an isolated Cr⁰–Re⁰ atom pair (lowest-energy state found, with respect to the isolated atoms) was studied in scalar-relativistic MP2 (remark: not checked against measurements; lacks spin-orbit coupling, which matters here), where its interaction potential at an internuclear distance of 1.1 Å equals 67.23 eV, its interaction potential at an internuclear distance of 1.8 Å equals 0.918 eV and its interaction potential at an internuclear distance of 2 Å equals 0.018 eV. Within rev-vdW-DF2, Mo(321) with adsorbed CH$_2$CHCCH (remark: this method missed its lab check on binding energies) is found to have a harmonic free energy of adsorption at 10 Pa and 200 °C of -3.60 eV, a harmonic free energy of adsorption at 10 Pa and 300 °C of -3.29 eV and a harmonic free energy of adsorption at 10 Pa and 400 °C of -2.98 eV. Within r²SCAN+rVV10, a parallel bilayer of BN in Ab Ab stacking (vertical pressure P$_z$ = 1 GPa, site labels in bottom-up order, uppercase anions) (remark: not checked against measurements) is found to have an energy (enthalpy) relative to Ab Bc stacking of 37.57 meV per unit cell and an interlayer spacing d (between the facing atomic planes) of 3.474 Å. A Ga atom (bonded to 4 O; 3.74 Å from the defect) at an O vacancy (charge 0; the missing O was bonded to 1 In and 2 Ga; nearest metals Ga at 1.2 Å, In at 1.9 Å, Ga at 2.1 Å, Ga at 3.3 Å and Zn at 3.4 Å) in amorphous In-Ga-Zn oxide (In:Ga:Zn = 2:1:2) was studied in HSE06 on r²SCAN geometries (remark: such values missed their lab check; a learned potential made the glass; it may ionize in a larger cell), where its ⁷¹Ga quadrupolar coupling constant C_Q equals -19.2 MHz. wz-GaN with a cation-site Sc concentration of 50% ((0001) film, biaxial strain ε = +1%, one Ga$_{24}$Sc$_{24}$N$_{48}$ quasirandom cell, no domain walls) was studied in r2SCAN (remark: the same calculation in r2SCAN+rVV10 missed its lab check), where its effective d$_{33}$ of a film clamped by its substrate, along the film normal equals 22.25 pm/V. Within r²SCAN+rVV10, Na-In co-doped wurtzite ZnO with 8.33% Na and 8.33% In on the cation sites (0 GPa, Zn$_{40}$Na$_4$In$_4$O$_{48}$ quasirandom supercell, single configuration, one polar domain) (remark: not checked against measurements) is found to have an elastic constant C$_{11}$ of 187 GPa, an elastic constant C$_{12}$ of 120 GPa, an elastic constant C$_{13}$ of 106 GPa, an elastic constant C$_{33}$ of 174 GPa and an elastic constant C$_{44}$ of 34 GPa. Within LDA + Kubo-Greenwood on PBEsol geometries, randomly placed Si atoms on Co sites in CoSi2 (space group Fm-3m) (2.9 per 100 lattice sites, or 9% of the Co sites, atoms at rest, averaged over directions) (remark: not checked against measurements) is found to have a ρ$_{res}$ of 24.3 μΩ-cm and a residual resistivity per unit defect concentration of 8.4 μΩ cm per % of sites. interstitial O in amorphous In-Zn oxide (In:Zn = 5:1) (at a site where it rests at charge 0 as a peroxide ion, with O bonded to In at 2.12 Å, In at 2.19 Å, and O bonded to In at 2.18 Å, In at 2.42 Å) was studied in HSE06 (remark: a learned potential made the glass; not checked against measurements, and a related check on crystals missed; one site in one model), where its charge-state transition level (0/-2) referenced to the VBM equals 1.75 eV. Within ωB97M-V//PBE0-D3(BJ) in PySCF, the gas-phase reaction SiH3(NiPr2) → SiH4 + iPrN=CMe2 (remark: not checked against measurements) is found to have an enthalpy of reaction at 298 K of 108.6 kJ mol⁻¹. Within PBEsol, P segregated at the fcc Cu Σ5 (210)[001] symmetric tilt GB (boundary loaded with 1.17 solute atoms per nm²) (remark: the same calculation in r2SCAN missed its lab check) is found to have a lowest segregation energy E$_{seg}$,min with respect to the most stable solute site in bulk Cu (negative if bound) of -0.86 eV. Within harmonic transition-state theory on optB88-vdW//rev-vdW-DF2, the reaction Ir(acac)(CO)* → Ir(acac)* + CO* on Ir(211) (acac: acetylacetonate) (remark: the same calculation in rev-vdW-DF2 missed its lab check on barriers) is found to have a decadic logarithm of the forward rate coefficient in s⁻¹ at 200 °C of 11.3, a decadic logarithm of the forward rate coefficient in s⁻¹ at 300 °C of 11.6, a decadic logarithm of the forward rate coefficient in s⁻¹ at 400 °C of 11.8 and a log10 of the site-normalized backward rate constant in s⁻¹ at unit coverages, 300 °C of 8.7. Within LAK on r²SCAN geometries, a Ga atom (bonded to 4 O at 1.84 to 1.94 Å) in amorphous indium gallium oxide with an atomic In:Ga ratio of 1:5 (no defects, quench #2) (remark: such values missed their lab check; a learned potential made the glass) is found to have a ⁷¹Ga quadrupolar coupling constant C_Q of 12.6 MHz. Within HSE06 on r²SCAN geometries, an O atom (bonded to 1 In, 1 Ga and 1 Zn; 2.79 Å from the defect) at an O vacancy (charge 0; the missing O was bonded to 2 In, 1 Ga and 1 Zn; nearest metals In at 1.7 Å, Zn at 1.9 Å, In at 2.5 Å, Ga at 2.6 Å and Zn at 3.5 Å) in amorphous In-Ga-Zn oxide (In:Ga:Zn = 4:2:3) (remark: such values missed their lab check; a learned potential made the glass; it may ionize in a larger cell) is found to have a ¹⁷O quadrupole coupling C_Q (eQV_zz/h) of 5.32 MHz. Within HSE06 on r²SCAN geometries, a Zn atom (bonded to 4 O; 2.84 Å from the defect) at interstitial H (charge -1; as a hydroxyl; nearest metals Zn at 2.2 Å, Zn at 2.7 Å, In at 2.7 Å, Zn at 2.7 Å and Zn at 2.8 Å) in amorphous In-Ga-Zn-O (In:Ga:Zn = 1:1:4) (remark: such values missed their lab check; a learned potential made the glass; it may ionize in a larger cell; metals trap two of the electrons, and in HSE06 such forms are almost never as stable as charge +1) is found to have a QCC C_Q for Zn-67 of -34.7 MHz. the gas-phase dissociative ionization e⁻ + Si(OMe)2(OiPr) → Si(OMe)2⁺ + OiPr + 2 e⁻ was studied in PBE0-D3(BJ)//ωB97X-D3(BJ) (remark: not checked against measurements), where its reaction threshold energy from thermochemistry at 0 K equals 11.29 eV. A Li$_\text{Al}$ center in tetragonal CuAl$_2$ (space group I4/mcm, #140) was studied in RPBE on r²SCAN geometries (remark: not checked against measurements), where its solution energy of Li relative to bulk Li and bulk Al equals 0.08 eV. a Pbcn ZrO$_2$ (001) slab in vacuum (2 cation layers) (indices based on a 5.0 × 5.6 × 5.2 Å unit cell, bare surfaces) was studied in HSE06 on r²SCAN+rVV10 geometries (remark: not checked against measurements; the Pbcn crystal isn't quite a minimum; the film left that phase as it relaxed, and what it became depends on the search), where its surface excess energy per unit area relative to the parent crystal, averaged over both sides equals 1.127 J/m^2, its ΔE$_{tot}$ w.r.t. the bulk P21/c phase equals 1105.1 meV per cation and its size of the vacuum-level shift from one face to the other equals 0.00 eV. Within rev-vdW-DF2//r²SCAN+rVV10, the clean (2×2) adatom-reconstructed Si(111) surface, with rest atoms, after uptake of 3.9 H atoms/nm² (1.53 nm² supercell) (remark: r2SCAN+rVV10 missed its lab check on level shifts) is found to have a vacuum level offset between the modified and unmodified surfaces (modified minus unmodified), referenced to the bulk-like region of the slab of -0.33 eV. an unsupported AlN(100) film (NaCl structure, Fm-3m, 9 cation layers) (pristine surface) was studied in r²SCAN+rVV10 (remark: not checked against measurements), where its average cation Bader charge in cation layer 1 from the surface (averaged over both surfaces) equals 2.44 e, its average cation Bader charge in cation layer 2 from the surface (averaged over both surfaces) equals 2.47 e, its average cation Bader charge in cation layer 3 from the surface (averaged over both surfaces) equals 2.47 e, its average cation Bader charge in cation layer 4 from the surface (averaged over both surfaces) equals 2.47 e and its average cation Bader charge in cation layer 5 from the surface (averaged over both surfaces) equals 2.47 e. Within LAK on r²SCAN geometries, a Zn atom (bonded to 4 O; 3.87 Å from the defect) at an O vacancy holding one H (charge -1; as H on metal; the missing O was bonded to 1 In, 1 Ga and 2 Zn; nearest metals Zn at 1.8 Å, In at 2.0 Å, Ga at 2.2 Å, Zn at 2.3 Å and In at 3.4 Å) in amorphous InGaZnO$_4$ quenched at 270 K/ps (remark: such values missed their lab check; a learned potential made the glass; it may ionize in a larger cell; metals trap two of the electrons, and in HSE06 such forms are almost never as stable as charge +1; includes a lasting rearrangement of the glass) is found to have a QCC C_Q for Zn-67 of 18.7 MHz. the gas-phase dissociative ionization e⁻ + Ta(O)H(OiPr)2 → TaO(OiPr)2 + H⁺ + 2 e⁻ was studied in B2GP-PLYP-D3(BJ)//ωB97X-D3(BJ) (remark: not checked against measurements), where its reaction threshold energy from thermochemistry at 0 K equals 17.03 eV. Within PBE0-D3(BJ)//ωB97X-D3(BJ), dissociative electron ionisation of an isolated HfCl$_3$(NH$_3$) molecule into HfCl$_2$(NH$_3$)⁺, atomic chlorine and 2 outgoing electrons (remark: not checked against measurements) is found to have a reaction threshold energy from thermochemistry at 0 K of 11.08 eV. an isolated Sc⁰–Re⁰ atom pair (lowest-energy state found, with respect to the isolated atoms) was studied in scalar-relativistic LDA (remark: not checked against measurements; lacks spin-orbit coupling, which matters here), where its interaction potential at an internuclear distance of 1.6 Å equals 0.479 eV, its interaction potential at an internuclear distance of 1.8 Å equals -3.217 eV and its interaction potential at an internuclear distance of 2 Å equals -4.506 eV. Within r²SCAN-D4//ωB97X-D3(BJ), gaseous Zn(SiH3) (name: (silyl)zinc) (remark: not checked against measurements) is found to have an ionisation energy (vertical) of 7.28 eV, an adiabatic ionization energy (AIE) of 7.04 eV, a VEA of 0.92 eV, an AEA of 1.21 eV and an E(neutral) − E(anion) at the anion's equilibrium geometry of 1.47 eV.